Calculated properties

amorphous SiO₂ slab bearing 4.1 OH per square nanometer of surface, band of the rock of CH3 bonded to C (mixed with the rock of CH3 bonded to N; the higher in wavenumber of 2 such; one mode per cell) at the reacting site before the step O-H* + (O)2Hf(NEtMe)2* → (O)3Hf(NEtMe)* + HNEtMe (earlier: Hf(NEtMe)4 binds at O-H and loses NEtMe as HNEtMe, then the grafted group loses NEtMe as HNEtMe to another O-H), cell area 1.5 nm² | rev-vdW-DF2 (remark: such values missed their lab check in r2SCAN+rVV10; one small patch, and a learned potential made the glass) | harmonic normal-mode frequency: 1046 1/cm